crystal & symmetry & experimental value & method & result \\
\hline
fluorite-type SrCl₂ & - & static permittivity 9.19 (298 K) & RPBE & static dielectric constant κ 10.2 \\
orthorhombic Au₃Y & #59 & - & HSE06+D3 & E_f -0.75 eV atom⁻¹ \\
cubic MgO & #225 & a = 4.216 Å (rock salt, powder, 298 K, X-ray diffraction) & vdW-DF2 & lattice parameter a 4.285 Å \\
spinel Ga₂ZnO₄ & - & - & DFT (PBE) & C33 234 GPa; C44 106 GPa; C66 106 GPa \\